DFT results

atomic F adsorbed on Cu(100), with half a layer of Cl in fourfold hollows (c(2×2)), coverage 0.99 per nm² / RPBE / shortest bond from adsorbate F to surface Cu: 2.17 Å